{"formula": "intermetallic MnFe₂Co", "sg": "R3̄m", "xc": "GGA-PBE", "remark": "doubtful", "formation energy [eV/atom]": 0.08}
{"formula": "CHf₂O", "sg": "R3̄m", "xc": "GGA-PBE", "formation energy [eV/atom]": -1.76}
{"formula": "Hf4Se3S5", "sg": "Cm", "case": "Cm order with 58% unlike pairs", "xc": "PBE+D3(BJ)", "formation energy [eV/atom]": -1.56}
{"formula": "intermetallic Ag₃Ni₃Sn₂", "sg": "Pmm2", "xc": "PET-OMat-S (machine-learned potential)", "formation energy [eV/atom]": 0.06}
{"formula": "vanadium tungsten molybdenum sulfide V₂WMoS₈", "sg": "P6̄m2", "xc": "LDA", "remark": "doubtful", "formation energy [eV/atom]": -1.25}
{"formula": "cesium cadmium chloride Cs₃CdCl₅", "sg": "I4/mcm", "xc": "RPBE", "remark": "doubtful: it includes the strain energy of another functional's geometry", "formation energy [eV/atom]": -1.65}
{"formula": "MgZn2Se3", "sg": "P3m1", "xc": "GGA-PBEsol", "formation energy [eV/atom]": -0.83}
{"formula": "Hf₃N₈Si₃", "sg": "Imm2", "xc": "GGA-PBEsol", "remark": "doubtful: it includes the strain energy of another functional's geometry", "formation energy [eV/atom]": -1.23}
{"formula": "indium gallium selenide InGaSe₃", "sg": "I4/mcm", "xc": "MACE-MPA-0 (machine-learned potential)", "remark": "doubtful: it relaxed to a cell whose proportions differ from the given one's by over 8%", "formation energy [eV/atom]": -0.11}
{"formula": "vanadium niobium tantalum sulfide VNb₂TaS₈", "sg": "Cmmm", "xc": "r²SCAN", "remark": "doubtful: it includes the strain energy of another functional's geometry", "formation energy [eV/atom]": -1.06}
{"formula": "InAlSb2", "sg": "P-4m2", "xc": "revPBE", "formation energy [eV/atom]": -0.16}
{"formula": "CGePbSi", "sg": "P3m1", "xc": "PW91", "remark": "doubtful: it includes the strain energy of another functional's geometry", "formation energy [eV/atom]": 0.66}